[r2SCAN+SOC] YTlPbI6 [#149]: ΔE_f = -1.25 eV per atom
[WC] Lu2PtO2 [#139], constrained to the La2PtO2 lattice: density of electronic states g(E) within roughly 0.2 eV on either side of the Fermi level = 0.081 states/eV per atom
[WC] CaCuO2 [#123], (110) in-plane biaxial strain of -0.8%: volume per atom = 11.4 Å^3/atom
[PBEsol+SOC] Na2MoBr6 [#148]: density of electronic states g(E) within roughly 0.2 eV on either side of the Fermi level = 0.597 states/eV per atom, max. atomic spin moment m_s = 1.686 Bohr magnetons, maximum absolute m_orb over all atomic sites = 0.151 Bohr magnetons
[r2SCAN meta-GGA] Zn2RhCu [#99]: ρ = 9.439 g cm⁻³, mean nearest-neighbor separation = 2.520 Å, a-axis length = 3.067 Å, lattice parameter c = 5.559 Å, average Zn-site bond length (12 nearest neighbors) = 2.696 Å
[DFT (PBEsol)] HfAuCuIn [#216], constrained to the HfPdCuIn lattice: density of electronic states g(E) within roughly 0.2 eV on either side of the Fermi level = 0.318 states/eV per atom, Fermi-surface average of v_F = 7.273 10⁵ m/s
[r2SCAN meta-GGA] Cs2Hg3Pb2S8 [#2] (remark: without LO-TO splitting): ω_max(Γ) = 342 cm-1
[r2SCAN-L] LaAuGa6 [P4/mmm], -2% biaxial strain in the (100) plane: density of electronic states g(E) within roughly 0.2 eV on either side of the Fermi level = 0.260 states/eV per atom, direction-averaged in-plane stress σ_ip (positive for tension) = -3.009 GPa
[HSEsol] GdSnN [#129]: density of electronic states g(E) within roughly 0.2 eV on either side of the Fermi level = 0.365 states/eV per atom, degree of spin polarisation around E_F = 36.28 %, max. atomic spin moment m_s = 6.919 Bohr magnetons
[r2SCAN meta-GGA] GeSiC [#44], uniaxial strain ε = -3% along [100]: a-axis length = 3.291 Å, unit cell dimension b = 3.436 Å, lattice parameter c = 14.87 Å, ρ = 4.455 g cm⁻³, mean nearest-neighbor separation = 2.028 Å, min. C–1NN distance = 1.943 Å
[r2SCAN+SOC] Ag4TeS7 [#1], (001) in-plane biaxial strain of +2.4%: calculated bandgap energy = 1.61 eV
[TASK] RbNaLi2Se2 [#99] (remark: doubtful): orientationally averaged effective hole mass (harmonic average) = 1.149 m_e
[MACE-MPA-0 (machine-learned potential)] CoGa2S4 [I-4]: ΔE_f = -0.53 eV per atom
[evGW0@r2SCAN] MgCd3Se4 [P3m1]: calculated minimum direct energy gap = 2.060 eV
[rev-vdW-DF2] B11 TiAu, uniaxial strain ε = +0.8% along [001]: density of electronic states g(E) within roughly 0.2 eV on either side of the Fermi level = 0.530 states/eV per atom, Fermi-surface average of v_F = 4.258 10⁵ m/s, elastic strain energy = 0.382 meV per atom, σ (uniaxial, tension positive) = 0.922 GPa
[HSE06 hybrid DFT] wurtzite cadmium oxide: calculated bandgap energy = 1.11 eV [measured: CdO (phase not stated): optical gap 2.1 eV (table mostly from optical gaps)]
[PET-OMat-S (machine-learned potential)] Sr2Ir3Cu [#166]: volume per atom = 19.1 Å^3/atom
[HSE06 hybrid DFT] SnGeSi6 [#160] (remark: doubtful: it includes the strain energy of another functional's geometry): ΔE_f = 0.08 eV per atom
[DFT (PBEsol)] TaMoCN [#164]: elastic stiffness coefficient c33 = 798.8 GPa, elastic stiffness coefficient c44 = 270.2 GPa, isotropic Poisson ratio (VRH) = 0.225, longitudinal sound velocity v_l (polycrystalline) = 7.383 km s⁻¹, isotropic aggregate V_S = 4.397 km s⁻¹, Debye temperature (elastic) = 661.5 K
[DFT (PBEsol)] Zr3GeO8 [#215], constrained to the Zr3SnO8 lattice: calculated bandgap energy = 3.87 eV
[r2SCAN+rVV10] Ge2Sb2S2Te3 [#160]: electron effective mass m* = 0.25 m_e
[optB88-vdW] SiO2 (silica) [#164]: lowest optical phonon frequency at Γ (imaginary shown as negative) = 526.6 cm-1
[DFT (PBEsol)] Mg4RhAg [P4/mmm]: electron-phonon resistivity at 300 K = 6.5 μΩ-cm
[WC] Rh3Cu6InSn2 [#12], applied [010]–[100] shear of +4.5%: calculated bandgap energy = 0.00 eV